Calculated properties

a-InGaZnO (In:Ga:Zn = 2:1:1), Zn atom (with a share of the trapped electrons; neighbours O at 1.93, 1.95 and 2.13 Å; nearest metal In at 2.64 Å; 1.68 Å from the defect) at an O vacancy (charge 0; the missing O was bonded to 3 In and 1 Zn; nearest metals Zn at 1.7 Å, In at 2.1 Å, In at 2.1 Å, In at 2.6 Å and In at 3.5 Å) | r2SCAN (remark: not checked against measurements; a learned potential made the glass; with the core hole its sign may differ) | initial-state Zn 1s core-level binding energy shift relative to the Zn average in the defect-free film 0.77 eV | defect-induced initial-state shift in the Zn 1s binding energy of the same atom 0.55 eV